Calculated properties

GaP/Si(001) heterojunction with Bi replacing an interfacial Si atom, 1.69×10¹⁴ cm⁻²
functional: r2SCAN meta-GGA
substitutional impurity energy in the bulk of the silicon, referenced to the principal interfacial site: -0.05 eV
relative energy (Si site in the 7th atomic layer of Si vs. main interface site): -0.05 eV
substitutional impurity energy in the third atomic plane of silicon, referenced to the principal interface site: 0.00 eV
energy change on moving the impurity from the main interface site to a substitutional site in the second atomic layer of Si: 0.00 eV
relative energy E_rel on a lattice site in the 1st atomic plane of Si (main interface site taken as zero): 0.26 eV

Bi in place of Ge at the interface of NiGe(001) on Ge(001), 1.03×10¹⁴ per cm²
functional: r2SCAN meta-GGA
remark: the contact is strongly strained; an idealized interface; this method failed its lab check
substitutional impurity energy in the bulk of the germanium, referenced to the principal interfacial site: 1.44 eV
relative energy (Ge site in the 7th atomic layer of Ge vs. main interface site): 1.15 eV
substitutional impurity energy in the third atomic plane of germanium, referenced to the principal interface site: 0.55 eV
relative energy E_rel on a lattice site in the 1st atomic plane of Ge (main interface site taken as zero): 0.14 eV
energy to move the dopant from the main interface site to the Ge site in the third atomic layer of NiGe: 0.00 eV
energy at the Ge site in bulk NiGe relative to the main interface site: 1.37 eV

Ge segregated at the SiO2/Si(111) interface on the Si site, abrupt interface model, 1.95×10¹⁴ cm⁻²
functional: r2SCAN meta-GGA
remark: energies inside the oxide are probably several eV too high; an idealized interface; this method failed its lab check
substitutional impurity energy in the bulk of the silicon, referenced to the principal interfacial site: 0.09 eV
energy change on moving the solute from the main interface site to a substitutional site in the 6th Si atomic layer: 0.07 eV
substitutional impurity energy in the third atomic plane of silicon, referenced to the principal interface site: 0.04 eV
energy change on moving the impurity from the main interface site to a substitutional site in the second atomic layer of Si: 0.00 eV
relative energy E_rel on a lattice site in the 1st atomic plane of Si (main interface site taken as zero): 0.80 eV
energy at the Si site in bulk SiO2 relative to the main interface site: 3.95 eV

phosphorus substituting for arsenic at the Pd(001)/GaAs(001) interface, 1.56×10¹⁴ cm⁻²
functional: r2SCAN meta-GGA
remark: an idealized interface; this method failed its lab check on Si and Ge
energy at the As site in bulk GaAs relative to the main interface site: 0.03 eV
ΔE vs. main interface site (As site, GaAs atomic layer 8): 0.03 eV
energy to move the impurity from the main interface site to the As site in the fourth atomic layer of GaAs: 0.04 eV
energy at the As site in the second atomic layer of GaAs relative to the main interface site: 0.00 eV

Al in place of In at the interface of TiN(001) on InP(001), 1.43×10¹⁴ per cm²
functional: r2SCAN meta-GGA
remark: an idealized interface; this method failed its lab check on Si and Ge
energy at the In site in bulk InP relative to the main interface site: 0.20 eV
energy at the In site in the sixth atomic layer of InP relative to the main interface site: 0.20 eV
energy to move the impurity from the main interface site to the In site in the fourth atomic layer of InP: 0.00 eV
energy at the In site in the second atomic layer of InP relative to the main interface site: 0.35 eV

Ge on (110) Si with Al substitution for either Ge or Si at the interface, 1.59×10¹⁴ cm⁻²
functional: HSE06 hybrid DFT
substitutional impurity energy in the bulk of the silicon, referenced to the principal interfacial site: 0.59 eV
relative energy E_rel on a lattice site in the 1st atomic plane of Ge (main interface site taken as zero): 0.11 eV
energy change on moving the impurity from the main interface site to a substitutional site in the second atomic layer of Ge: 0.00 eV
substitutional impurity energy in the bulk of the germanium, referenced to the principal interfacial site: -0.07 eV

Ir substituting for Ni at the NiSi(010)/Si(001) interface, 1.69×10¹⁴ cm⁻²
functional: r2SCAN meta-GGA
remark: an idealized interface; this method failed its lab check
substitutional impurity energy in the bulk of the silicon, referenced to the principal interfacial site: 2.30 eV
energy at the Ni site in the second atomic layer of NiSi relative to the main interface site: 0.00 eV
energy to move the dopant from the main interface site to the Ni site in the third atomic layer of NiSi: 0.34 eV
energy at the Ni site in bulk NiSi relative to the main interface site: 0.45 eV

C49-TiSi2(021)/Si(110) interface with La substituted for Ti, 1.19×10¹⁴ cm⁻²
functional: HSE06 hybrid DFT
remark: the contact is strongly strained; an idealized interface; the same calculation in r2SCAN failed its lab check
relative energy of the substitutional impurity on the Ti site in the third atomic layer of C49-TiSi2, referenced to the main interface site: 0.00 eV
relative substitution energy, Ti site, C49-TiSi2 bulk, vs. main interface site: 3.26 eV

Al in place of Si at the interface of TiSi(010) on Si(110), 1.59×10¹⁴ per cm²
functional: HSE06 hybrid DFT
remark: the contact is strongly strained; an idealized interface; the same calculation in r2SCAN failed its lab check
substitutional impurity energy in the bulk of the silicon, referenced to the principal interfacial site: 1.60 eV
substitutional impurity energy in the third atomic plane of silicon, referenced to the principal interface site: 1.11 eV
relative energy E_rel on a lattice site in the 1st atomic plane of Si (main interface site taken as zero): 0.00 eV
energy at the Si site in bulk TiSi relative to the main interface site: 1.42 eV

N segregated at the SiO2/Si(110) interface on the Si site, abrupt interface model, 1.59×10¹⁴ cm⁻²
functional: HSE06 hybrid DFT
remark: another sort of site lies lower; energies inside the oxide are probably several eV too high; an idealized interface; this method failed its lab check
substitutional impurity energy in the bulk of the silicon, referenced to the principal interfacial site: 2.28 eV
relative energy E_rel on a lattice site in the 1st atomic plane of Si (main interface site taken as zero): 0.00 eV
energy at the Si site in bulk SiO2 relative to the main interface site: 12.87 eV

cadmium incorporated on aluminum, gallium or indium sites at the interface between In0.5Al0.5P and the In0.5Ga0.5P(001) substrate, 1.55×10¹⁴ cm⁻²
functional: r2SCAN meta-GGA
energy at the In site in bulk In0.5Ga0.5P relative to the main interface site: 0.12 eV
energy at the Ga site in bulk In0.5Ga0.5P relative to the main interface site: -0.03 eV
ΔE vs. main interface site (Ga site, In0.5Ga0.5P atomic layer 8): -0.03 eV
energy to move the impurity from the main interface site to the In site in the fourth atomic layer of In0.5Ga0.5P: 0.14 eV
energy to move the impurity from the main interface site to the Ga site in the fourth atomic layer of In0.5Ga0.5P: 0.00 eV
energy at the Ga site in the second atomic layer of In0.5Ga0.5P relative to the main interface site: 0.01 eV

interstitial oxygen segregated at the NiSi(101)/Si(111) interface, 1.95×10¹⁴ cm⁻²
functional: HSE06 hybrid DFT
remark: another sort of site lies lower; an idealized interface; the same calculation in r2SCAN failed its lab check
relative energy of an interstitial in bulk silicon (main interface site as zero): 0.58 eV
energy of the interstitial configuration at the interface, measured from the primary interface site: 0.00 eV
energy difference ΔE for Si-site substitution in the first NiSi atomic layer, measured from the main interface site: -0.04 eV
ΔE (main interface site → interstitial site in bulk NiSi): 3.15 eV